| formula | space group | case | method | remark | substitution energy E_sub [eV] |
|---|---|---|---|---|---|
| cadmium oxide | I4/mcm | Cl incorporated on the O sublattice, substituted fraction x = 1/16 | HSE06 hybrid DFT | doubtful: it includes the strain energy of another functional's geometry | 1.3 |
| Al₂GaInO₆ | R3m | Zn incorporated on the In sublattice, substituted fraction x = 1/4 | SevenNet-l3i5 (machine-learned potential) | - | 1.5 |
| wolframite InTaO4 | P2/c | Ge substituting for Ta, 1 in 4 | DFT-LDA | doubtful: it includes the strain energy of another functional's geometry | 6.7 |
| antifluorite magnesium silicide | - | Zr incorporated on the Mg sublattice, substituted fraction x = 1/32 | GGA-PBEsol | doubtful | 0.1 |
| Zr₂NaAsTe₂ | R3̄m | Hf incorporated on the Zr sublattice, substituted fraction x = 1/8 | rev-vdW-DF2 | doubtful: it includes the strain energy of another functional's geometry | 0.4 |
| ZrSiO4 | I41/amd | H substituting for O, 1 in 24 | MACE-MPA-0+D3(BJ) (machine-learned potential) | - | 3.9 |
| Al₃MnSc₃Si₂ | P31m | Sb incorporated on the Si sublattice, substituted fraction x = 1/6 | HSE06 hybrid DFT | not the ground state; doubtful | 0.5 |
| V₃Ag₂S₆Te | P6̄2m | Cu incorporated on the Ag sublattice, substituted fraction x = 1/6 | r2SCAN+SOC | doubtful: it includes the strain energy of another functional's geometry | 0.5 |
| V₂Y₂O₇ | Fd3̄m | Sc incorporated on the vanadium sublattice, substituted fraction x = 1/8 | GGA-PBEsol | - | -2.8 |
| wolframite-type scandium tantalate | - | Cu incorporated on the Sc sublattice, substituted fraction x = 1/4 | optB88-vdW | doubtful: it includes the strain energy of another functional's geometry | 9.7 |
| MnCu₂GeS₄ | I4̄2m | Hg incorporated on the Cu sublattice, substituted fraction x = 1/8 | optPBE-vdW | doubtful: it includes the strain energy of another functional's geometry | 1.3 |
| AuNiTi₂ | P4mm | Pd incorporated on the Ni sublattice, substituted fraction x = 1/8 | GGA-PBEsol | - | -0.4 |
| GaIn₆PAs₆ | Cm | S incorporated on the As sublattice (site 2 of 6), substituted fraction x = 1/18 | HSE06 hybrid DFT | doubtful | 0.2 |
| LaCo3CuC | P6/mmm | B substituting for C, 1 in 6 | PET-OMAD-S (machine-learned potential) | - | -0.2 |
| Ga₂IrHf₅ | Fmmm | Sc incorporated on the Hf sublattice (6-fold site), substituted fraction x = 1/20 | PET-OMat-S (machine-learned potential) | - | 0.0 |
| ordered Cd₀.₅Zn₀.₅Se | I4̄2d | S incorporated on the Se sublattice, substituted fraction x = 1/16 | r2SCAN meta-GGA | - | -0.2 |